{"compound": "CaSn2S3", "space_group": "I4/mmm", "method": "PBEsol", "average volume per atom [Å³/atom]": 23}
{"compound": "BAlPSb", "space_group": "Pmm2, #25", "method": "TASK", "DOS near EF (about ±0.4 eV) [states/eV per atom]": 0.227}